{"compound": "ordered Ga0.8Al0.2As", "space_group": "No. 119", "method": "r2SCAN", "D_calc [g/cc]": 4.96, "ΔE vs. competing phases [meV per atom]": 1, "cohesive energy [eV atom⁻¹]": 3.42}
{"compound": "Ti3Mn2Si3", "space_group": "No. 63", "method": "r2SCAN", "D_calc [g/cc]": 4.87, "ΔE vs. competing phases [meV per atom]": 86, "cohesive energy [eV atom⁻¹]": 4.93, "electronic DOS g(E_F) [per eV per atom]": 0.69}